formula & space group & system & theory & remark & result \\
\hline
GeTa$_2$O$_6$ & Cc & N$_{\mathrm{O}}$ defect, site at 0.42 0.42 0.08, multiplicity 4, Wyckoff letter a & r²SCAN with HSE06 band edges & - & unpaired electrons (charge +2) 1; unpaired electrons (charge +1) 0.00; unpaired electrons (charge 0) 1; unpaired electrons (charge -1) 0.00 \\
Sc$_2$Se$_3$ & Fddd & Co$_{\mathrm{Sc}}$ defect, on the 16g position, fractional coordinates 0.12, 0.12, 0.04 & r²SCAN with HSE06 band edges & - & unpaired electrons (charge 0) 0.00; unpaired electrons (charge -1) 3; unpaired electrons (charge -2) 2 \\
Cu$_4$SnP$_{10}$ & R3m & Ge$_{\mathrm{P}}$ defect, at (0.17, 0.83, 0.33) on the 9b Wyckoff position & r²SCAN with HSE06 band edges & - & unpaired electrons (charge 0) 1; unpaired electrons (charge -1) 0.00 \\
Ca$_3$Al$_3$NbSi$_2$O$_{14}$ & P321 & La$_{\mathrm{Ca}}$ defect & r²SCAN with HSE06 band edges & further charges may be stable & unpaired electrons (charge +1) 0.00; unpaired electrons (charge 0) 1 \\
CaTiTeO6 & P312 & Cr on Ti's site & r²SCAN with HSE06 band edges & - & unpaired electrons (charge +2) 0.00; unpaired electrons (charge +1) 1; unpaired electrons (charge 0) 2; unpaired electrons (charge -1) 3 \\
Ga2AlN3 & Imm2 & interstitial Ga & r²SCAN with HSE06 band edges & - & unpaired electrons (charge +3) 0.00; unpaired electrons (charge +1) 0.00; unpaired electrons (charge 0) 1; unpaired electrons (charge -1) 0.00 \\
Mg$_4$TiN$_4$ & P$\bar{1}$ & Mg$_{\mathrm{Ti}}$ defect & r²SCAN with HSE06 band edges & further charges may be stable & unpaired electrons (charge 0) 0.00; unpaired electrons (charge -1) 1; unpaired electrons (charge -2) 0.00 \\
titanite-type CaAlSiO$_4$F & - & Ti$_{\mathrm{Al}}$ defect & r²SCAN with HSE06 band edges & - & unpaired electrons (charge +1) 0.00; unpaired electrons (charge 0) 1; unpaired electrons (charge -1) 2; unpaired electrons (charge -2) 1; unpaired electrons (charge -3) 2 \\
Cu2Al2Te3S & C2 & S vacancy & r²SCAN+rVV10 with HSE06 band edges & - & unpaired electrons (charge 0) 0.00; unpaired electrons (charge -1) 1; unpaired electrons (charge -2) 0.00 \\
CuGa2AsTe2 & I-4m2 & Ga vacancy & r²SCAN+rVV10 with HSE06 band edges & further charges may be stable & unpaired electrons (charge -2) 1; unpaired electrons (charge -3) 0.00 \\
Ac$_3$Si$_2$S$_8$I & C2/c & V$_{\mathrm{S}}$ defect, at (0.22, 0.43, 0.41), Wyckoff 8f & r²SCAN+rVV10 with HSE06 band edges & further charges may be stable & unpaired electrons (charge +2) 0.00; unpaired electrons (charge 0) 0.00; unpaired electrons (charge -1) 1; unpaired electrons (charge -2) 0.00 \\
brookite TiO2 & Pbca & Ta on Ti's site & r²SCAN with HSE06 band edges & further charges may be stable & unpaired electrons (charge +1) 0.00; unpaired electrons (charge 0) 1 \\